First-principles data

formula  theory  remark  harmonic heat capacity at 500 K [J/(g K)]  harmonic heat capacity at 600 K [J/(g K)]
Fe-B-Ge glass (25 at.% B and 11 at.% Ge, balance Fe)  r2SCAN meta-GGA  a learned potential made the glass  0.500  0.510